crystal & space group & method & result \\
\hline
KBiP2Se6 & P21 & r²SCAN+rVV10 & theoretical minimum direct band gap 2.15 eV; theoretical band gap with SOC 1.40 eV \\
FeP$_4$O$_{12}$ & P2$_1$ & r²SCAN+U & theoretical minimum direct band gap 0.71 eV \\
Cs$_3$K$_2$AgSb$_2$ & R$\bar{3}$m & DFT-HSE06 & theoretical minimum direct band gap 2.12 eV; theoretical band gap with SOC 1.59 eV; theoretical min. direct gap (incl. SOC) 1.95 eV \\
TiCoIrSi & F$\bar{4}$3m & DFT-r2SCAN & theoretical minimum direct band gap 1.05 eV; theoretical band gap with SOC 0.24 eV \\
BaBON & P2$_1$/c & DFT-r2SCAN & theoretical minimum direct band gap 3.20 eV \\
calcium peroxide & C2/c & DFT-HSE06 & theoretical minimum direct band gap 5.84 eV; theoretical band gap with SOC 5.17 eV \\
Li$_3$Sr$_3$La$_5$O$_{12}$ & Pm & DFT-r2SCAN & theoretical minimum direct band gap 3.47 eV \\
Ag$_2$Ga$_2$Te$_3$S & C2 & DFT-HSE06 & theoretical minimum direct band gap 1.44 eV; theoretical band gap with SOC 1.29 eV; theoretical min. direct gap (incl. SOC) 1.29 eV \\
Rb$_3$Sr$_2$RhO$_6$ & C2/m & DFT-HSE06 & theoretical minimum direct band gap 1.69 eV \\
C$_{24}$H$_{18}$N$_6$ & P$\bar{1}$ & DFT-HSE06 & theoretical minimum direct band gap 0.53 eV; theoretical band gap with SOC 0.49 eV; theoretical min. direct gap (incl. SOC) 0.53 eV \\
Cm$_4$Po$_3$S$_4$ & C2/m & DFT-HSE06 & theoretical minimum direct band gap 1.70 eV \\
HgBeTe2 & Cm & DFT-HSE06 & theoretical minimum direct band gap 1.56 eV; theoretical band gap with SOC 1.34 eV; theoretical min. direct gap (incl. SOC) 1.34 eV \\